Within GGA-PBE, L12 Ni<sub>3</sub>Pt (Pm-3m) is found to have a mean atomic volume of 12 Å3/atom.
Mn<sub>2</sub>O<sub>3</sub> (R-3c) (non-spin-polarized) was studied in r²SCAN, where its calculated energy gap equals 0.0 eV. When Mn2O3 (ζ, perovskite, P-1) is measured, the band gap is 0.45 eV (direct).